[r²SCAN] Al4Mg3 (C2/m, #12): density of states at the Fermi level = 0.362 states/eV per atom
[PBEsol] TaIrAl2 (I-4m2), +1.2% uniaxial strain along [110]: density of states at the Fermi level = 0.572 states/eV per atom, mean Fermi velocity = 3.405 10⁵ m/s, energy relative to the unstrained cell = 1.581 meV/atom, uniaxial stress, positive in tension = 2.885 GPa
[PBE] WSi2 (P6/mmm): density of states at the Fermi level = 0.411 states/eV per atom, mean Fermi velocity = 8.048 10⁵ m/s, energy relative to the P6422 structure = 604.1 meV/atom
[PBE] RuBN2 (P-6m2): density of states at the Fermi level = 0.286 states/eV per atom, mean Fermi velocity = 5.199 10⁵ m/s
[PBE+D3(BJ)] WReS2Se2 (P-6m2): density of states at the Fermi level = 0.337 states/eV per atom, spin polarisation near the Fermi level = -12.89 %, largest spin moment on one atom = 0.394 μB
[r²SCAN] ZrC (P63/mmc, #194): density of states at the Fermi level = 0.152 states/eV per atom, mean Fermi velocity = 6.720 10⁵ m/s, shear modulus (Hill average) = 134.9 GPa, Young's modulus (Hill average) = 337.9 GPa, energy relative to the rocksalt structure = 199.9 meV/atom; vs measured: ZrC (Fm-3m): shear modulus = 172 GPa (single crystal, 298 K, carbon-deficient, C/Zr 0.89-0.94), Young's modulus = 400 GPa (298 K)
[PBE+D3(BJ)] AsVSe4 (P-6m2, #187) (remark: doubtful): density of states at the Fermi level = 0.288 states/eV per atom
[PBEsol] TaMoC2 (R-3m), +3.6% biaxial strain in the (10-10) plane, other dimensions held: density of states at the Fermi level = 0.476 states/eV per atom, mean Fermi velocity = 5.794 10⁵ m/s, energy relative to the unstrained cell = 64.90 meV/atom, mean in-plane stress, positive in tension = 25.04 GPa
[rVV10] ReMoSe4 (P-6m2, #187), on the lattice of MoReS4: density of states at the Fermi level = 0.506 states/eV per atom
[PBE+D3(BJ)] SnTaSe4 (P2/m, #10), +4.5% uniaxial strain along [001], other dimensions held: density of states at the Fermi level = 0.519 states/eV per atom, energy relative to the unstrained cell = 15.07 meV/atom, uniaxial stress, positive in tension = 4.164 GPa
[RPBE] VN (P4/nmm), at 8 GPa: density of states at the Fermi level = 0.769 states/eV per atom, mean Fermi velocity = 4.492 10⁵ m/s
[PBEsol] PtIr3Sn4 (R3): density of states at the Fermi level = 0.457 states/eV per atom
[LDA] MgHfAgTl (F-43m): density of states at the Fermi level = 0.340 states/eV per atom, mean Fermi velocity = 5.411 10⁵ m/s
[AM05] Cd3Pd3Sb2 (Pm, #6): density of states at the Fermi level = 0.396 states/eV per atom
[LDA] CuNiV (Imm2, #44), +3% uniaxial strain along [001]: density of states at the Fermi level = 0.677 states/eV per atom, mean Fermi velocity = 3.445 10⁵ m/s, energy relative to the unstrained cell = 8.000 meV/atom, uniaxial stress, positive in tension = 7.325 GPa
[WC] HfN (P63/mmc, #194): density of states at the Fermi level = 0.274 states/eV per atom
[WC] NbMoS4 (P-6m2), +1% biaxial strain in the (0001) plane: density of states at the Fermi level = 0.443 states/eV per atom
[optB88-vdW] Zr3NiSi4 (Pm), at 7.5 GPa: density of states at the Fermi level = 0.597 states/eV per atom
[LDA] NiPtCoCu (Pmmm, #47), +1.5% biaxial strain in the (100) plane: density of states at the Fermi level = 1.482 states/eV per atom, mean Fermi velocity = 2.384 10⁵ m/s, spin polarisation near the Fermi level = -64.72 %, largest spin moment on one atom = 1.674 μB, energy relative to the unstrained cell = 3.912 meV/atom, mean in-plane stress, positive in tension = 3.469 GPa
[SCAN] TaSi2 (Fddd, #70): density of states at the Fermi level = 0.282 states/eV per atom
[PBE] Y6AlC2Pb (P4/mmm, #123), -3% biaxial strain in the (001) plane: density of states at the Fermi level = 0.299 states/eV per atom
[BLYP] ZnCoFeSi (F-43m, #216), at 3 GPa: density of states at the Fermi level = 1.316 states/eV per atom, mean Fermi velocity = 1.998 10⁵ m/s, spin polarisation near the Fermi level = -69.99 %, largest spin moment on one atom = 2.470 μB
[PBEsol] V3TiO6 (R3, #146), +1% biaxial strain in the (0001) plane: density of states at the Fermi level = 0.592 states/eV per atom, spin polarisation near the Fermi level = 34.10 %, largest spin moment on one atom = 1.251 μB, energy relative to the unstrained cell = 1.789 meV/atom, mean in-plane stress, positive in tension = 2.897 GPa
[PBE] Ni2CoCu3P3 (Amm2, #38), -1.5% biaxial strain in the (010) plane, other dimensions held: density of states at the Fermi level = 0.509 states/eV per atom, energy relative to the unstrained cell = 7.385 meV/atom
[optB86b-vdW] Fe2Co2PdPtMnNi (R3m): density of states at the Fermi level = 1.218 states/eV per atom, spin polarisation near the Fermi level = -66.54 %, largest spin moment on one atom = 3.402 μB
[LAK] cubic TaC, +1.5% uniaxial strain along [111]: density of states at the Fermi level = 0.298 states/eV per atom, mean Fermi velocity = 10.36 10⁵ m/s
[LDA] Ni2NbHf (P4/mmm, #123), at 6 GPa: density of states at the Fermi level = 1.012 states/eV per atom
[PW91] GaAuMn6C2 (P4/mmm, #123), +0.5% biaxial strain in the (100) plane: density of states at the Fermi level = 0.622 states/eV per atom, spin polarisation near the Fermi level = -40.57 %, largest spin moment on one atom = 3.100 μB
[PBE] θ-TaN: density of states at the Fermi level = 0.032 states/eV per atom
[PBE] Au3CuSn4 (P-3m1, #164), +1% biaxial strain in the (0001) plane: density of states at the Fermi level = 0.349 states/eV per atom, energy relative to the unstrained cell = 1.668 meV/atom, mean in-plane stress, positive in tension = 1.316 GPa
[LDA] ZrCl (P63mc, #186): density of states at the Fermi level = 1.187 states/eV per atom, mean Fermi velocity = 2.779 10⁵ m/s, energy relative to the R-3m structure = 385.4 meV/atom
[LDA] HfSiTe (P4/nmm, #129) (remark: doubtful): density of states at the Fermi level = 0.109 states/eV per atom